formula  system  theory  remark  result
bare Cu(111)  reaction [C5H4N]* + Ru(tmm)(CO)3 → [C5H4N]Ru(tmm)(CO)2* + CO (Ru(tmm)(CO)3 = tricarbonyl(trimethylenemethane)ruthenium) at a full inhibitor layer of pyridine (bound by pyridine → C5H4N* + ½ H2; 4.7 per nm²), less one molecule per cell,, 1.48 nm² cell, gas at 10 Pa  transition-state theory on r2SCAN+rVV10  not checked against measurements; from a constrained structure, not a true saddle; the final products' energy is unknown; with estimated vibrations  log10 of the net rate per site in s⁻¹, ignoring competing reactions (150 °C) -33.1; log10 of the net rate per site in s⁻¹, ignoring competing reactions (250 °C) -27.0; log10 of the net rate per site in s⁻¹, ignoring competing reactions (350 °C) -22.8
pristine Ru(0001)  reaction C6H9* + H2O → BuCCH + OH* at a full inhibitor layer of 1-hexyne (bound by BuCCH → C6H9* + ½ H2; 6.3 per nm²), A = 1.57 nm², P = 10 Pa  transition-state theory on rev-vdW-DF2//r2SCAN+rVV10  r2SCAN+rVV10 missed its lab check on layers' densities and losses; other bonds change too  Arrhenius activation energy of desorption of the gaseous product (250 °C) 1.58 eV; log10 of the rate constant of desorption of the gaseous product in s⁻¹ (250 °C) 4.9
a-HfO₂ slab with 6.7 surface OH per nm²  reaction O-H* + Hf(NMe2)4 → O-Hf(NMe2)3* + HNMe2 (Hf(NMe2)4 = tetrakis(dimethylamido)hafnium) at a full inhibitor layer of 1-hexyne (bound by BuCCH + OH* → C6H9* + H2O; 5.0 per nm²), A = 1.19 nm², P = 10 Pa  transition-state theory on optB88-vdW//r2SCAN+rVV10  not checked against measurements; from a constrained structure, not a true saddle; one patch of a glass that a learned potential made; with estimated vibrations  log10 of the rate constant of the reaction from the adsorbed state in s⁻¹ (250 °C) -45.1
methylated amorphous SiO₂ as a model for SiOCH, with 2.8 Si–CH₃ nm⁻² and 1.4 OH nm⁻²  reaction O-H* + NiCp2 → O-Ni(C5H5)* + CpH (NiCp2 = bis(cyclopentadienyl)nickel), in-plane cell area 1.45 nm²  rev-vdW-DF2//r2SCAN+rVV10  not checked against measurements; one patch of a glass that a learned potential made; the slab may have a lower form  reaction energy (from the separated reactants to the separated products) 0.40 eV; reaction energy (from the separated reactants to the separated products, with the surface annealed) 0.29 eV
pristine W(110)  reaction Hf(NMe2)4 → Hf(NMe2)3* + NMe2* (Hf(NMe2)4 = tetrakis(dimethylamido)hafnium) at a full inhibitor layer of imidazole (bound by imidazole → C3H3N2* + ½ H2; 6.1 per nm²), A = 1.48 nm², P = 10 Pa  transition-state theory on optB88-vdW//r2SCAN+rVV10  not checked against measurements; from a constrained structure, not a true saddle; the final products' energy is unknown; with estimated vibrations  log10 of the net rate per site in s⁻¹, ignoring competing reactions (150 °C) -66.4; log10 of the net rate per site in s⁻¹, ignoring competing reactions (250 °C) -55.1; log10 of the net rate per site in s⁻¹, ignoring competing reactions (350 °C) -47.3
Cl-capped silicon (100)-(2×1) surface, one Cl on each atom of the dimers  (1-ethyl-1,4-cyclohexadiene)(ethylbenzene)ruthenium adsorbed, in-plane cell area 1.18 nm²  r2SCAN+rVV10  an electron probably moves on adsorption; crowded by its periodic images  shortest distance from the molecule's H to the surface's Cl 2.76 Å; elongation of the molecule's most stretched Ru-C bond on adsorption 4 %
bare TiN(100) surface  MoCl5 adsorbed on a full inhibitor layer of isopropanol (bound by iPrOH → C3H7O* + ½ H2; 5.0 per nm²), in-plane cell area 1.78 nm²  transition-state theory on optB88-vdW//r2SCAN+rVV10  not checked against measurements; each molecule is taken to wait as the bound ion; the adsorbed precursor is ionized, so this holds only at about one per cell; with estimated vibrations  Arrhenius activation energy of molecular desorption (400 °C) 1.84 eV; log10 of the rate constant of molecular desorption in s⁻¹ (250 °C) -0.9; log10 of the rate constant of molecular desorption in s⁻¹ (400 °C) 3.1; log10 of the rate constant of molecular desorption in s⁻¹ (550 °C) 5.6
pristine Co(0001)  reaction [C6H17N2Si]* + Ru(EtCp)2 → EtCp* + [C6H17N2Si]Ru(EtCp)* (Ru(EtCp)2 = bis(ethylcyclopentadienyl)ruthenium) at a full inhibitor layer of bis(dimethylamino)dimethylsilane (bound by SiMe2(NMe2)2 → SiC6H17N2* + ½ H2; 0.7 per nm²), in-plane cell area 1.47 nm²  rev-vdW-DF2//r2SCAN+rVV10  not checked against measurements; from a constrained structure, not a true saddle  activation barrier (from the adsorbed state) 2.32 eV
pristine Mo(110)  reaction ZnEt2 → ZnEt* + Et* (ZnEt2 = diethylzinc) at a full inhibitor layer of butanethiol (bound by BuSH → C4H9S* + ½ H2; 5.9 per nm²), A = 1.54 nm², P = 10 Pa  transition-state theory on optB88-vdW//r2SCAN+rVV10  not checked against measurements; from a constrained structure, not a true saddle; the inhibitors move aside, over an unknown barrier; the top may be a constrained point on the way into the layer; with estimated vibrations  Arrhenius activation energy of the reaction from the adsorbed state (250 °C) 2.14 eV; log10 of the rate constant of the reaction from the adsorbed state in s⁻¹ (250 °C) -8.3; log10 of the reverse rate constant in s⁻¹ (250 °C) 3.8; log10 of the forward rate per site in s⁻¹, ignoring the reverse reaction (250 °C) -17.0
a-Al₂O₃ slab with 7.2 surface OH per nm²  reaction GeCl4 → GeCl3* + Cl* (with one of the surface's OH pulled off it and onto the Ge, so that the unit has no bond to the surface), in-plane cell area 1.11 nm²  r2SCAN+rVV10  this method missed its lab check on barriers; a lower path may exist; one patch of a glass that a learned potential made; the saddle may be that of another motion; the slab has a lower form  transition-state energy (relative to the separated reactants) -0.07 eV
native oxide of Co metal (wurtzite CoO(0001) model, 5.7 bridging OH groups per nm²)  reaction HfCl4 → HfCl3* + Cl* at a full inhibitor layer of (dimethylamino)trimethylsilane (bound by SiMe3(NMe2) + H* → SiC3H9* + C2H7N; 2.8 per nm²), less one molecule per cell,, A = 1.40 nm², P = 10 Pa  transition-state theory on optB88-vdW//r2SCAN+rVV10  not checked against measurements; the product can fall back, so it assumes a further step that takes 1 s; this method nearly closes the oxide's gap; with estimated vibrations  log10 of the net rate per site in s⁻¹, ignoring competing reactions (150 °C) 1.0; log10 of the net rate per site in s⁻¹, ignoring competing reactions (250 °C) 1.0; log10 of the net rate per site in s⁻¹, ignoring competing reactions (350 °C) 1.1
β-Si₃N₄(0001) (surface coverage per nm²: 6.0 Cl, 6.0 NH)  reaction Cl* + Hf(NMe2)4 → NMe2* + HfCl(NMe2)3 (Hf(NMe2)4 = tetrakis(dimethylamido)hafnium), in-plane cell area 1.50 nm²  rev-vdW-DF2//r2SCAN+rVV10  r2SCAN+rVV10 missed its lab check on barriers  activation barrier (from the adsorbed state) 2.03 eV; transition-state energy (relative to the separated reactants) 1.51 eV